compound & space group & functional & result \\
\hline
ordered Sc$_{0.5}$Al$_{0.25}$In$_{0.25}$N & Pm & PBEsol & In–neighbour distance averaged over the 4 closest atoms 2.132 Å; Al–neighbour distance averaged over the 4 closest atoms 1.950 Å \\
In$_{2}$Ga$_{2}$Al$_{3}$N$_{7}$ & Cm & r2SCAN & In–neighbour distance averaged over the 4 closest atoms 2.142 Å; Ga–neighbour distance averaged over the 4 closest atoms 1.963 Å \\
GaAl$_{2}$In$_{3}$P$_{3}$Sb$_{3}$ & Pmm2 & r2SCAN & In–neighbour distance averaged over the 4 closest atoms 2.678 Å \\
ordered Sc$_{0.1}$In$_{0.3}$Ga$_{0.2}$Al$_{0.4}$N & C2 & HSE06 & In–neighbour distance averaged over the 4 closest atoms 2.130 Å; Sc–neighbour distance averaged over the 4 closest atoms 2.074 Å \\
AlIn3S4 & Pm & PBEsol & In–neighbour distance averaged over the 4 closest atoms 2.599 Å; Al–neighbour distance averaged over the 4 closest atoms 2.422 Å \\
ordered AgAl$_{0.25}$In$_{0.75}$Se$_{2}$ & C2 & HSE06 & In–neighbour distance averaged over the 4 closest atoms 2.598 Å; Al–neighbour distance averaged over the 4 closest atoms 2.414 Å \\
ordered Al$_{0.75}$In$_{0.25}$Se & Cm & r²SCAN+D3(BJ) & In–neighbour distance averaged over the 4 closest atoms 2.633 Å; Al–neighbour distance averaged over the 4 closest atoms 2.489 Å \\
In$_{3}$GaAl$_{3}$N$_{7}$ & Cm & r2SCAN & In–neighbour distance averaged over the 4 closest atoms 2.140 Å; Ga–neighbour distance averaged over the 4 closest atoms 1.984 Å \\